When InY2AlN4 [P-4m2, #115] is calculated with DFT-PBEsol, the Voigt–Reuss–Hill shear modulus is 43.77 GPa, the VRH Young's modulus is 117.7 GPa, the elastic stiffness c11 is 219.9 GPa, the elastic stiffness c12 is 144.3 GPa and the elastic stiffness c13 is 104.4 GPa.
We ran PBE+D3(BJ) on InGa3S4 [P3m1] and found that its Voigt–Reuss–Hill shear modulus is 19.85 GPa, its VRH Young's modulus is 49.77 GPa, its elastic stiffness c11 is 98.81 GPa, its elastic stiffness c12 is 28.33 GPa and its elastic stiffness c13 is 11.19 GPa.
When BaInBO3F2 [P-62c, #190] is calculated with DFT-PBEsol, the Voigt–Reuss–Hill shear modulus is 30.53 GPa, the VRH Young's modulus is 79.74 GPa, the elastic stiffness c11 is 133.0 GPa, the elastic stiffness c12 is 83.00 GPa and the elastic stiffness c13 is 32.73 GPa.
When NiAg3Al3 [Cm, #8] is calculated with PET-OMat-S (machine-learned potential), the Voigt–Reuss–Hill shear modulus is 29.36 GPa and the VRH Young's modulus is 80.27 GPa.